Calculated properties

Q: What does HSE06 with spin–orbit coupling give for Ge/Zn0.875Cd0.125S0.1875Se0.8125 on Ge(110) (remark: this method failed a lab check: barrier for electrons)?
A: The conduction band lineup (Zn₀.₈₇₅Cd₀.₁₂₅S₀.₁₈₇₅Se₀.₈₁₂₅ measured from Ge) is -0.027 eV.

Task: estimate the HSE06 with spin–orbit coupling result for the In₀.₀₆₂₅Ga₀.₉₃₇₅As₀.₆₂₅Sb₀.₃₇₅/In₀.₂₅Ga₀.₇₅As₀.₅₆₂₅Sb₀.₄₃₇₅ heterojunction (substrate: InP(001)).
Answer: conduction band lineup (In₀.₂₅Ga₀.₇₅As₀.₅₆₂₅Sb₀.₄₃₇₅ measured from In₀.₀₆₂₅Ga₀.₉₃₇₅As₀.₆₂₅Sb₀.₃₇₅) -0.031 eV, valence band lineup (In₀.₀₆₂₅Ga₀.₉₃₇₅As₀.₆₂₅Sb₀.₃₇₅ measured from In₀.₂₅Ga₀.₇₅As₀.₅₆₂₅Sb₀.₄₃₇₅) -0.091 eV, calculated band gap Eg of In₀.₀₆₂₅Ga₀.₉₃₇₅As₀.₆₂₅Sb₀.₃₇₅ 0.613 eV and calculated band gap Eg of In₀.₂₅Ga₀.₇₅As₀.₅₆₂₅Sb₀.₄₃₇₅ 0.491 eV

Task: estimate the r2SCAN+rVV10 result for Pm-3m LaMg(111) on P-3m1 PtSe2(0001).
Answer: interfacial work of separation 3.38 J/m², smallest cross-interface atomic separation 2.52 Å and interfacial contact potential -1.53 eV

Q: What does r2SCAN+rVV10 give for I4/mmm Ca2ZnN2(001) on P63mc InN(10-10)?
A: The interfacial work of separation is 1.29 J/m², the smallest cross-interface atomic separation is 2.25 Å and the interfacial dipole is -2.67 eV.